Calculated properties

Within r2SCAN+U+rVV10, Au2VBr6 (gold vanadium bromide) in C2/c, No. 15 is found to have a field gradient Vzz (Au) of -28.6 ×10²¹ V/m², a field gradient's asymmetry (Au) of 0.34, a quadrupole coupling size (Au) of 378 MHz and a highest NQR line (Au) of 193 MHz.